Simulation summary

beta-Ga2O3, Zn at the Ga position paired with Li at the Ga position (Zn(Ga)–Li(Ga)), charge 0, spin 1/2, on the Ga site with 4 O at a mean 1.84 Å and the Ga site with 4 O at a mean 1.84 Å, about C1 symmetry, nucleus: Ga with 4 O at 1.82 to 1.87 Å, 1.87 Å from the atom with the most spin / r2SCAN on HSE06 geometries / quadrupole coupling eQVzz/h of ⁶⁹Ga -16.8 MHz / net spin on the atom (in its Voronoi cell) -0.005 electrons
gallium nitride GaN, Ca at the Ga position paired with Be at the Ga position (Ca(Ga)–Be(Ga)), charge -1, spin 1/2, about C1 symmetry, nucleus: Ga with 4 N at 1.94 to 1.96 Å, 3.25 Å from the atom with the most spin / PBEsol on HSE06 geometries / quadrupole coupling eQVzz/h of ⁶⁹Ga -7.88 MHz / net spin on the atom (in its Voronoi cell) -0.002 electrons